DFT results

According to HSE06, ScNbP2 in #160 has a volume of 17.0 Å³/atom.
According to PBE0, RuAuF6 in #148 (remark: not the ground state) has a volume of 16.8 Å³/atom.
According to r²SCAN, BaAg2GeSSe3 in #1 has a volume of 26.3 Å³/atom.
At the r2SCAN+SOC level, Ti3Co2Ir3 in P-62m (-2.4% uniaxial strain along [0001]) shows a volume of 13.5 Å³/atom.
At the TM level, LuTeH in #187 shows a volume of 17.8 Å³/atom.
According to HSE06+D3(BJ), Hf3ZrSe6Te2 in P2/m has a volume of 25.0 Å³/atom.
At the PET-OMat-S (machine-learned potential) level, Li2RuGa3 in #166 shows a volume of 16.7 Å³/atom.
According to r²SCAN, Ga2Al5As2Sb5 in #160 ([0001] axis strained uniaxially by +1.2%) has a volume of 27.6 Å³/atom.